DFT results

Compound; Symmetry; System; Functional; Remark; Result
MgY3Rh8; Cm; neutral Rh vacancy (site 1 of 4), 36-atom cell; r²SCAN+SOC; -; density of states N(E) averaged over approximately E_F ± 0.4 eV 0.739 states/eV per atom
cubic MgCd3Ir4Rh4Al4; P-43m, cubic; -; TASK; doubtful; density of states N(E) averaged over approximately E_F ± 0.4 eV 0.314 states/eV per atom
trigonal Zr6PdSn2; P31m, trigonal; Bi at the Sn position (Bi(Sn)), 1 in 6; r²SCAN+SOC; -; density of states N(E) averaged over approximately E_F ± 0.4 eV 0.886 states/eV per atom
TaRu6Al5; Cmmm; neutral Ru vacancy (next to 6 Al, 6 Ru and 2 Ta), 36-atom cell; HSE06; -; density of states N(E) averaged over approximately E_F ± 0.4 eV 0.428 states/eV per atom
cubic TiTaCr4; F-43m, cubic; -; HSE06; -; density of states N(E) averaged over approximately E_F ± 0.4 eV 0.402 states/eV per atom
monoclinic Ba3AuAg3; C2/m, monoclinic; -; r²SCAN+SOC; -; density of states N(E) averaged over approximately E_F ± 0.4 eV 0.599 states/eV per atom
hexagonal LaB2C6; P6/mmm, hexagonal; -; optPBE-vdW; -; density of states N(E) averaged over approximately E_F ± 0.4 eV 0.223 states/eV per atom
HfRuRhIn; F-43m; -; r²SCAN+SOC; -; density of states N(E) averaged over approximately E_F ± 0.4 eV 0.175 states/eV per atom
ullmannite-type PdSbSe; -; neutral vacant Sb site (Va(Sb)), 24-atom cell; r²SCAN; -; density of states N(E) averaged over approximately E_F ± 0.4 eV 0.454 states/eV per atom
Hf2ZrAgN; P2/m; -; GGA-PBEsol; -; density of states N(E) averaged over approximately E_F ± 0.4 eV 0.545 states/eV per atom
orthorhombic WTiMo2Se8; Imm2, orthorhombic; -; GFN1-xTB (tight binding); -; density of states N(E) averaged over approximately E_F ± 0.4 eV 0.402 states/eV per atom
trigonal YScSe2; P-3m1, trigonal; neutral vacant Se site (Va(Se)), 36-atom cell; HSE06; -; density of states N(E) averaged over approximately E_F ± 0.4 eV 0.489 states/eV per atom
Sr3Ag8In3; C2/m; neutral Sr vacancy (17-fold site), 28-atom cell; r²SCAN+D3(BJ)-ATM; -; density of states N(E) averaged over approximately E_F ± 0.4 eV 0.410 states/eV per atom
L12 Fe3Ge; -; Zr at the Fe position (Zr(Fe)), 16.7% Zr; GGA-PBEsol; -; "density of states N(E) averaged over approximately E_F ± 0.4 eV 0.762 states/eV per atom; spin polarization near E_F 16.25 %; total spin magnetic moment of the cell 4.059 μ_B; maximum atom-resolved spin moment 2.600 μ_B"
tetragonal La2Cu4Ga3Sn; P-4m2, tetragonal; -; HSE06; -; density of states N(E) averaged over approximately E_F ± 0.4 eV 0.430 states/eV per atom
rhombohedral Zr3NbS8; R-3m, rhombohedral; -; MS-B86bl; -; density of states N(E) averaged over approximately E_F ± 0.4 eV 0.350 states/eV per atom